{"compound": "Ga2TeSe", "space_group": "P63mc", "system": "free-standing 2D crystal, N = 4 layers", "method": "revTPSS", "remark": "doubtful", "electron affinity [eV]": 3.76}
{"compound": "ZrTiN2I2", "space_group": "Pmm2", "system": "free-standing 2D crystal, 1 layer thick", "method": "LDA", "remark": "doubtful", "electron affinity [eV]": 5.31}
{"compound": "BiSbTe3", "space_group": "P21/m", "system": "free-standing 2D crystal, 1 layer thick", "method": "PBE+D4", "electron affinity [eV]": 4.23}
{"compound": "ZrSSe", "space_group": "P-3m1", "system": "sheet, 4 layers", "method": "LDA", "electron affinity [eV]": 5.52}
{"compound": "ZrSnS4", "space_group": "P2/m", "system": "free-standing 2D crystal, N = 2 layers", "method": "r²SCANh", "electron affinity [eV]": 6.21}
{"compound": "Hg2ZnTeS2", "space_group": "Imm2", "system": "(100) surface plane, 8.6 Å thick layer", "method": "r2SCAN", "electron affinity [eV]": 4.27}
{"compound": "Sn2S3Se", "space_group": "Pm", "system": "sheet, 4 layers", "method": "PBEsol+D3(BJ)", "remark": "doubtful", "electron affinity [eV]": 5.56}
{"compound": "NbN", "space_group": "I41md", "system": "(110) surface plane, 6.2 Å thick layer", "method": "PBE", "electron affinity [eV]": 2.81}
{"compound": "wurtzite MgTe", "system": "(10-10) surface plane, 8.0 Å thick layer", "method": "PW91", "electron affinity [eV]": 3.40}
{"compound": "SnPbSeTe", "space_group": "P4/nmm", "system": "(100) surface plane, 6.6 Å thick layer", "method": "PBEsol", "electron affinity [eV]": 4.12}
{"compound": "zinc-blende GaSb", "system": "(110) surface plane, 10.8 Å thick layer", "observed": "electron affinity = 4.06 eV (single crystal, (110) face, photoelectric threshold minus gap)", "method": "PBEsol+D3(BJ)", "electron affinity [eV]": 3.95}
{"compound": "Pb3S2Se", "space_group": "P-3m1", "system": "(11-20) surface, 4.2 Å film", "method": "HSE06", "electron affinity [eV]": 2.89}
{"compound": "ScAlN2", "space_group": "R-3m", "system": "(11-20) surface plane, 7.6 Å thick layer", "method": "PBEsol", "electron affinity [eV]": 3.08}
{"compound": "YOCl", "space_group": "P4/nmm", "system": "(101) surface plane, 6.6 Å thick layer", "method": "PBE", "electron affinity [eV]": 1.98}
{"compound": "chalcopyrite CuInS2", "space_group": "I-42d", "system": "(110) surface, 5.8 Å film", "observed": "CuInS2 (chalcopyrite, I-42d): electron affinity = 4.04 eV", "method": "HSE03", "electron affinity [eV]": 4.05}
{"compound": "SnGeO4", "space_group": "I41/a", "system": "(001) surface plane, 5.5 Å thick layer", "method": "PBE", "electron affinity [eV]": 6.46}